First-principles data

1. ruthenium iron silicide (Ru$_{2}$FeSi) (Fm$\bar{3}$m), (110) face: r²SCAN+rVV10 γ$_{surf}$ 2.83 J/m²
2. Ba$_{24}$W$_{6}$AsBrO$_{48}$ (Fm$\bar{3}$m), spin polarisation off: DFT-HSE06 calculated band gap 3.88 eV
3. Lu$_{16}$V$_{15}$O$_{60}$(PO$_{4}$) (I$\bar{4}$m2): DFT-r2SCAN crystal density 6.31 g/cm^3, decomposition energy ΔE$_{d}$ (compound minus competing phases) 1 meV atom⁻¹, E$_{coh}$ 6.63 eV atom⁻¹
4. intermetallic NdPtAl$_{3}$ (I4mm), (101) face: DFT-r2SCAN γ$_{surf}$ 1.55 J/m²
5. magnesium bromide (P$\bar{3}$m1): r²SCAN+rVV10 sliding barrier ΔE$_{slide}$ 0.96 meV Å⁻², interlayer sliding barrier (at the harder gap if there are two) 0.96 meV Å⁻²
6. Sc5SbAs2 (Pnma), (011) surface: r²SCAN+rVV10 work function 3.85 eV
7. mercury aluminum selenide (Hg$_{3}$Al$_{2}$Se$_{6}$) (R3): DFT-r2SCAN crystal density 6.13 g/cm^3, decomposition energy ΔE$_{d}$ (compound minus competing phases) 42 meV atom⁻¹, E$_{coh}$ 2.74 eV atom⁻¹
8. SrBe(AsO$_{4}$)F (Cc): r²SCAN+rVV10 crystal density 4.34 g/cm^3, decomposition energy ΔE$_{d}$ (compound minus competing phases) 35 meV atom⁻¹, E$_{coh}$ 5.28 eV atom⁻¹